Within SCAN+rVV10, triclinic C₇H₉NO₂S [P1] (P = 2 GPa) (remark: doubtful) is found to have a CBM effective mass of 1.84 mₑ.